Computed values

When RbCrF4 (space group C2/c) is calculated with r2SCAN+U, the electron band mass is 1.50 mₑ.

We ran r²SCAN on Sr2Pt4Sn3Sb (space group P-4m2, No. 115) and found that its Vzz at the Sr nucleus is -0.80 ×10²¹ V/m², its Sr quadrupolar asymmetry parameter ηQ is 0.76, its Sr quadrupolar coupling magnitude is 5.89 MHz, its position of the highest-frequency peak in the strontium NQR spectrum is 0.933 MHz, its Vzz at the Sb nucleus is -15.3 ×10²¹ V/m² and its Sb quadrupolar asymmetry parameter ηQ is 0.00.

We ran r²SCAN on W2Ru3Os3 (space group Pm, No. 6) and found that its shortest Os–Os distance is 2.68 angstrom, its shortest Ru–Os bond length is 2.68 angstrom and its shortest W–Ru bond length is 2.69 angstrom.

When La2Ir4InSi3 (space group P-4m2, No. 115) is calculated with r²SCAN, the In 5s orbital occupancy per atom is 1.1, the centre of gravity of the occupied In 5s states with respect to the Fermi energy is -6.51 eV, the In 5p orbital occupancy per atom is 2.0, the centre of gravity of the occupied In 5p states with respect to the Fermi energy is -4.17 eV, the Si 3p orbital occupancy per atom is 2.8 and the centre of gravity of the occupied Si 3p states with respect to the Fermi energy is -4.04 eV.

When Cs3KAu3 (space group C2/m) is calculated with r²SCAN, the electron population outside the atomic regions per formula unit is 0.08.

When Ba2ScF8 (space group C2/m, No. 12) is calculated with r²SCAN, the electron band mass is 5.90 mₑ.

When Ti4Ir2In5 (space group P2/m, No. 10) is calculated with r²SCAN, the In 5p orbital occupancy per atom is 2.3 and the centre of gravity of the occupied In 5p states with respect to the Fermi energy is -3.33 eV.

We ran r2SCAN+U on RbMnScF6 (space group P312, No. 149) and found that its hole effective density of states (Nv) at 300 K is 1.9e+21 cm^-3, its spacing between the uppermost valence band and the next one of like spin is 0.00 eV and its energy separation between the spin-up and spin-down valence-band maxima is 2.95 eV.

When Ba2AuSn (space group P2_1/m, No. 11) is calculated with r²SCAN, the ħω_p is 2.12 eV, the root-mean-square Fermi velocity is 3.26 ×10⁵ m/s, the product of electrical resistivity ρ and carrier mean free path λ is 38.2 ×10⁻¹⁶ Ω m², the lowest free-carrier plasma energy is 1.45 eV, the maximum plasma frequency is 2.90 eV and the ρ × λ (best axis) is 21.1 ×10⁻¹⁶ Ω m².

When Cd6RhO8 (space group Fm-3m) is calculated with r²SCAN, the ⟨V_Bader⟩(Cd) is 14.5 Å^3, the ⟨V_Bader⟩(Rh) is 10.7 Å^3 and the ⟨V_Bader⟩(O) is 12.8 Å^3.

When Sr2MgSnS5 (space group Cmc2_1, No. 36) is calculated with r²SCAN, the VB1–VB2 splitting is 0.00 eV.

When Ba2Ir2Sn2B (space group C2/m, No. 12) is calculated with r²SCAN, the modulus of rigidity is 23.0 GPa, the elastic modulus is 59.1 GPa, the Poisson ratio (ν) is 0.29, the mass per unit volume is 8.21 g/cm³, the modulus of hydrostatic compression is 40.5 GPa and the elastic anisotropy index Aᵁ is 1.7.

We ran r2SCAN+rVV10 on K2Pa2USe6 (space group C2/m) and found that its protactinium site moment is 1.23 μ_B and its uranium site moment is 2.62 μ_B.

When BaRh2Zn (space group R3m, No. 160) is calculated with r²SCAN, the N(EF) is 0.85 per eV per atom.

We ran r2SCAN+rVV10 on RbCdInBr6 (space group P312, No. 149) and found that its enthalpy of formation is -1.2 eV per atom.

We ran r²SCAN on Ca2Ir12Si7 (space group P-6) and found that its N(EF) is 0.28 per eV per atom.